Calculated properties

Crystal  Symmetry  System  Functional  Remark  Result
As1 Ca1 Fe2 P1 (100)  I4mm  d_slab = 3.9 Å  DFT-PBE  doubtful  surface energy 1.47 J/m2
Al1 Ga2 In1 Sb4  P3m1  -  DFT-PBEsol  -  bulk modulus 48 GPa
wurtzite MgO  P63mc  neutral Mg vacancy, 36-atom cell, Mg-rich  MACE-MPA-0 (machine-learned potential)  -  formation energy 7.12 eV
hexagonal barium cobaltite  -  neutral missing Ba atom (v_Ba), supercell of 30 atoms  DFT-PBE  -  density of states within about 0.4 eV of the Fermi level 0.408 states/eV per atom; spin polarisation near the Fermi level -71.21 %; net spin moment of the cell 7.984 μB; largest spin moment on one atom 0.946 μB
Ge1 Si2 (11-20)  P3m1  H-capped slab of thickness 5.8 Å  r2SCAN+rVV10  -  surface energy relative to the bulk and H2 molecules 0.294 J/m²
calcium chloride (CaCl2)  Fm-3m  (110) face, d_slab = 9.4 Å  DFT-PBEsol  -  electron affinity 1.74 eV
cesium strontium bromide (CsSrBr3)  Pnma  -  DFT-PBEsol  -  lattice constant a 8.398 Å; lattice constant b 11.63 Å; lattice constant c 8.068 Å; density 3.878 g/cm³; mean distance to the nearest neighbour 3.114 Å; shortest distance between two atoms 2.988 Å
Ni1 Pd1 Si2 (010)  Pmc2_1  d_slab = 11.9 Å  DFT-r2SCAN  -  surface energy 1.90 J/m2
ordered FeSe0.5Te0.5  P-6m2  -  DFT-PBE  -  lattice constant a 4.010 Å; lattice constant c 5.057 Å; density 7.504 g/cm³; mean distance to the nearest neighbour 2.534 Å; shortest distance between two atoms 2.429 Å
SnSSe  P-3m1  Ta substituting for Sn, 12.5% Ta  B3LYP  doubtful  net spin moment of the cell 0.000 μB; largest spin moment on one atom 0.000 μB
Mo1 S3 Se1 W1  P3m1  Ta replacing W (Ta_W) (site 1 of 2), sublattice concentration 1/6  DFT-PBEsol  doubtful  net spin moment of the cell 0.172 μB; largest spin moment on one atom 0.050 μB
Pb3 S1 Se1 Te1 (11-20)  P3m1  d_slab = 8.9 Å  DFT-r2SCAN  doubtful: it includes the strain energy of another functional's geometry  surface energy 0.30 J/m2
marcasite-type osmium diphosphide (010)  Pnnm  d_slab = 8.8 Å  AM05  -  electron affinity 5.00 eV
Co1 Fe2 Ni1 (110)  Pmmm  d_slab = 8.1 Å  DFT (LDA)  -  magnetic moment 1.85 μB/atom
Al2 As1 Ga1 P2  Imm2  -  DFT-PBEsol  -  formation energy -0.48 eV/atom
B1 In1 P2 (11-20)  P3m1  d_slab = 3.6 Å  DFT-PBE  doubtful: it includes the strain energy of another functional's geometry  surface energy 0.06 J/m2
Bi1 Sb3 Te6 (010)  Cm  d_slab = 4.3 Å  DFT-PBEsol  -  mean distance to the nearest neighbour 2.813 Å; distance between the film's outermost nuclei 3.050 Å; shortest distance between two atoms 2.782 Å
Sb2 Se2 Te1  R-3m  ultrathin sheet, 1L  PBE+D4  -  formation energy -0.12 eV/atom
Ge2 Si3 Sn1 (11-20)  P3m1  H-capped slab of thickness 4.0 Å  DFT (LDA)  -  electron affinity 3.08 eV
Hf2 S6 Ti1  C2/m  ultrathin sheet, 1L  PET-MAD-S 1.6+D3(BJ) (machine-learned potential)  -  cleavage energy 0.39 J/m2
Hf1 N6 Nb4 Ta1  Pm  neutral Ta on the Nb site (Ta_Nb) (site 1 of 4), supercell of 24 atoms  DFT-r2SCAN  -  density of states within about 0.4 eV of the Fermi level 0.269 states/eV per atom
ordered TlSe0.25S0.75  Fmm2  -  PET-OMat-S (machine-learned potential)  -  volume 28.5 Å³/atom
ordered Al0.5Ga0.5N  Cm  -  MACE-MPA-0 (machine-learned potential)  -  highest zone-centre vibration of the computed cell 699.4 cm⁻¹
ferric oxide (Fe2O3)  R-3c  (0001) face, d_slab = 6.6 Å  DFT-PBEsol  -  density of states within about 0.2 eV of the Fermi level 0.761 states/eV per atom; spin polarisation near the Fermi level -96.10 %; largest spin moment on one atom 2.990 μB